{"formula": "the gas-phase ion-pair formation e⁻ + Ir(OMe) → Ir⁻ + OCH3⁺ (rearranged) + e⁻", "xc": "PBE0-D3(BJ)//ωB97X-D3(BJ)", "remark": "not checked against measurements", "thermochemical threshold Eth(0 K) [eV]": 8.62}
{"formula": "the gas-phase dissociative ionization e⁻ + LaH2(OH) → LaH2 + OH⁺ + 2 e⁻", "xc": "r2SCAN-D4//ωB97X-D3(BJ)", "remark": "not checked against measurements", "thermochemical threshold Eth(0 K) [eV]": 18.26}
{"formula": "amorphous multicomponent oxide with In, Ga and Zn cations in a mole ratio of 1:2:1", "case": "O atom (bonded to 2 Ga and 1 Zn at 1.81 to 1.98 Å), quenched sample no. 4, free of defects", "xc": "r2SCAN with semicore states", "remark": "such values missed their lab check; a learned potential made the glass", "NQCC C_Q for ¹⁷O [MHz]": 5.16}
{"formula": "gas-phase reaction MoO2(Me-amd)2 + NH3 → MoO2(NH2)(Me-amd) + HMe-amd", "case": "Me-amd: N,N'-dimethylacetamidinato", "xc": "r2SCAN-D4//PBE0-D3(BJ)", "remark": "not checked against measurements", "ΔrH(298 K) [kJ mol⁻¹]": 42.0}
{"formula": "dissociative electron capture by WF5(NCO) in the gas phase giving WF5 + NCO⁻", "xc": "PBE0-D3(BJ)//ωB97X-D3(BJ)", "remark": "not checked against measurements", "thermochemical threshold Eth(0 K) [eV]": 0.37}
{"formula": "clean GaAs(110)", "case": "reaction Ga(CH3)3(g) → Ga(CH3)2* + CH3* (dissociative adsorption; Ga(CH3)2 goes to the As atom and CH3 to the Ga atom) at two bonded surface atoms (bare Ga and bare As), 1.35 nm² cell", "xc": "r2SCAN+rVV10", "remark": "not checked against measurements", "reaction energy from separated reactants to product [eV]": -1.41}
{"formula": "ZnO:Mg (50 cat%), layered hexagonal structure with the layers fixed flat", "case": "lattice-matched in plane to wurtzite (0001), biaxially strained by 0%, one SQS supercell (Zn24Mg24O48)", "xc": "HSE06 on r2SCAN+rVV10 geometries", "remark": "this method missed its lab check", "theoretical VBM–CBM gap (counting any defect levels) [eV]": 4.08}
{"formula": "ClF3 on hydroxylated α-cristobalite SiO2(101) with 4.9 Q3 silanols per nm²", "case": "molecular adsorption, coverage 0.61 nm⁻²", "xc": "RPBE-D3//r2SCAN+rVV10", "remark": "the same calculation in r2SCAN+rVV10 missed its lab check; at best metastable, as a reacted form is lower in r2SCAN+rVV10", "electronic adsorption energy ΔE_ads, exothermic negative [eV]": -0.47}
{"formula": "bixbyite In2O3", "sg": "Ia-3", "case": "Cr_In, energetically preferred configuration in each charge state", "xc": "HSE06", "remark": "not checked against measurements", "defect relaxation volume in charge state +1 at EF = E_VBM [Å3]": -10.3, "relaxation volume for q = +1, EF at the CBM [Å3]": -4.3}
{"formula": "TiRh3", "sg": "Pm-3m", "case": "averaged over orientations, single crystal with fully diffuse surfaces", "xc": "r2SCAN with spin–orbit coupling + a Boltzmann size-effect model", "remark": "not checked against measurements; its bulk resistivity comes from a calculation that missed its lab check", "electrical resistivity at T = 295 K for a square cross-section interconnect line with 5 nm width [μΩ·cm]": 27.0, "electrical resistivity at T = 295 K for a square cross-section interconnect line with 10 nm width [μΩ·cm]": 19.6, "electrical resistivity at T = 295 K for a square cross-section interconnect line with 20 nm width [μΩ·cm]": 15.8, "electrical resistivity at T = 295 K for a square cross-section interconnect line with 50 nm width [μΩ·cm]": 13.6}
{"formula": "Mo(CO)6 adsorbed on bare amorphous InGaZnO4", "case": "coverage 0.86 per nm², intact", "xc": "r2SCAN+rVV10", "remark": "one small patch, and a learned potential made the glass", "adsorption-induced deformation energy of the surface [eV]": 0.06, "adsorbate strain energy (distortion/interaction analysis) [eV]": 0.06, "interaction energy of the deformed adsorbate and surface [eV]": -1.18, "adsorption energy contribution from nonlocal vdW correlation [eV]": -0.54}
{"formula": "amorphous In-Ga-Zn oxide (In:Ga:Zn = 5:1:3)", "case": "Ga atom (bonded to 4 O; 2.95 Å from the defect) at interstitial H (charge -1; as a hydroxyl; nearest metals Zn at 2.5 Å, Zn at 2.6 Å, Zn at 2.6 Å, In at 2.9 Å and In at 2.9 Å)", "xc": "LAK on r2SCAN geometries", "remark": "such values missed their lab check; a learned potential made the glass; metals trap two of the electrons, and in HSE06 such forms are almost never as stable as charge +1; includes a lasting rearrangement of the glass", "nuclear quadrupole coupling constant C_Q of ⁷¹Ga [MHz]": -12.7}
{"formula": "reaction Ta(SH)(g) → Ta(g) + SH(g)", "xc": "B2GP-PLYP-D3(BJ)//ωB97X-D3(BJ)", "remark": "not checked against measurements; a ground state's spin is unsure; spin-contaminated; an atom's spin-orbit lowering may be too small", "bond strength (BDE, 0 K) [eV]": 3.28}
{"formula": "N_Al in Al3Ti(110) (Al termination, depth 4.0 Å)", "case": "structural relaxation displaces nitrogen from the site", "xc": "r2SCAN+rVV10 on rescaled rev-vdW-DF2 geometries", "remark": "the same calculation in rev-vdW-DF2 missed its lab check on pure metals", "substitution energy of N for Al (N referenced to gas-phase NH3 minus 3/2 H2, Al to solid Al) [eV]": 1.30}
{"formula": "free-standing β-Ga2O3 (-201) slab (C2/m phase) with 6 cation layers", "case": "indexed on a 12.2 × 3.0 × 5.8 Å cell, 2×1 cell, with 2 × (O replaced by NH) on each face per 45 Å² cell", "xc": "r2SCAN+rVV10", "remark": "not checked against measurements", "effective co-ordination number of cation layer 1, counting inwards from each face and averaging the two": 4.6, "effective co-ordination number of cation layer 2, counting inwards from each face and averaging the two": 4.8, "effective co-ordination number of cation layer 3, counting inwards from each face and averaging the two": 4.9}
{"formula": "amorphous MoO3 with an OH density of 4.1 nm⁻², as a model of native Mo oxide", "case": "reaction hexyne → C6H10* (in which its C bonds to the surface's O; hexyne = 3-hexyne), surface cell area 1.46 nm², p = 10 Pa", "xc": "transition-state theory on rev-vdW-DF2//r2SCAN+rVV10", "remark": "this method missed its lab check on sticking probabilities; one patch of a glass that a learned potential made; the path was followed in a higher electronic state; with estimated vibrations", "log10(r_net / s⁻¹) per site at 150 °C, competing reactions neglected": -6.8, "log10(r_net / s⁻¹) per site at 250 °C, competing reactions neglected": -5.7, "log10(r_net / s⁻¹) per site at 350 °C, competing reactions neglected": -4.9, "log10(r_net / s⁻¹) per site at 450 °C, competing reactions neglected": -4.6}
{"formula": "tetragonal (P42/nmc) Hf0.5Zr0.5O2 with In on 3.12% of the cation sites and Ta on 3.12% of the cation sites", "case": "stress-free, one quasi-random Hf15Zr15InTaO64 cell", "xc": "r²SCAN", "remark": "the same calculation in r2SCAN+rVV10 missed its lab check; the cell is held, and may deform if free", "mean static dielectric constant at fixed strain": 90.1, "smallest principal static relative permittivity, strain-clamped": 17.7, "intermediate principal static κ at fixed strain": 95.4, "highest principal static relative permittivity at constant strain": 157.2}
{"formula": "polar orthorhombic (Pca21) ZrO2 with Y on 6.25% of the cation sites and Ta on 6.25% of the cation sites", "case": "(001)-oriented film at +2% epitaxial strain, biaxial, one Zr28Y2Ta2O64 special quasirandom structure, uniform switching in which polar layers become spacers and vice versa", "xc": "r2SCAN+rVV10", "remark": "not checked against measurements", "energy of the switched state relative to the initial state, with the dopant sites unchanged [meV per formula unit]": -2.1, "Ps along c (ΔP/2) [μC/cm2]": 44.6}
{"formula": "SiBr2 on Mo(111)", "xc": "rev-vdW-DF2", "change in zero-point energy upon adsorption [eV]": 0.02, "total net Bader charge summed over the adsorbate atoms [e]": -0.68, "change in work function due to adsorption of one adsorbate per 1.2 nm² [eV]": 0.22, "highest unscaled harmonic adsorbate frequency ω_max [cm-1]": 303}
{"formula": "gas-phase ion-pair formation e⁻ + AsH(vinyl) → As(vinyl)⁺ + H⁻ + e⁻", "xc": "PBE0-D3(BJ)//ωB97X-D3(BJ)", "remark": "not checked against measurements", "thermochemical threshold Eth(0 K) [eV]": 10.57}
{"formula": "Si", "case": "B_Si-S_Si associate, charge 0, spin 1/2, about C3v symmetry, nucleus: B with 3 Si at 2.02 Å, part of the defect and with the most spin", "xc": "PBEsol on HSE06 geometries", "remark": "probably depends on the cell's size", "isotropic ¹¹B hyperfine coupling constant [MHz]": 19.6, "b(¹¹B) (A∥ = a + 2b) [MHz]": 8.88, "CQ(¹¹B) [MHz]": 3.24, "site spin magnetisation (Voronoi-cell integration) [electrons]": 0.173}
{"formula": "the reaction C2H4* → 2 CH2* on N-terminated ε-TaN(10-11)", "xc": "rev-vdW-DF2", "remark": "not checked against measurements", "energy of reaction with all species adsorbed separately [eV]": -0.25}
{"formula": "bare Mo(110) versus methylated amorphous SiO2 (a model of SiOCH), with 2.8 Si-CH3 and 1.4 OH per nm²", "case": "initial uptake of bis(ethylcyclopentadienyl)ruthenium after the inhibitor butanal (100 Pa; a layer with a one-molecule gap in each cell wherever it stays), precursor at 10 Pa", "xc": "transition-state theory on optB88-vdW//r2SCAN+rVV10 (no better than guessing on published processes)", "remark": "r2SCAN+rVV10 missed its lab check on sticking probabilities; first steps on ideal surfaces, not a film's selectivity; one patch of a glass that a learned potential made; the limits are for a further step that takes 1 s or no time; the slab may have a lower form; this approach missed its lab check on selectivity; uptake on Mo(110) may be too high; uptake on SiOCH may be too high", "lower limit of the common logarithm of the Mo(110)-to-SiOCH uptake-rate ratio at 150 °C": -2.1, "upper bound of log_10(r_Mo(110)/r_SiOCH), r = uptake rate, at 150 °C": 1.6}
{"formula": "gaseous SnCl3(NHEt)", "xc": "PBE0-D3(BJ)", "shortest Sn-Cl distance, centre to ligand [Å]": 2.305, "longest center-to-ligand Sn-Cl distance [Å]": 2.317, "d(Sn-N), centre to ligand [Å]": 1.998, "IAO atomic charge at the Sn centre [e]": 1.35, "net Bader charge on the Sn center [e]": 2.08}